Simulation summary

Crystal	Space group	Case	Functional	Remark	Surface energy [J/m2]
Ba-Rh compound Ba2Rh	P-3m1, trigonal	(11-20) surface plane, slab thickness = 8.8 Å	BEEF-vdW	doubtful: it includes the strain energy of another functional's geometry	0.4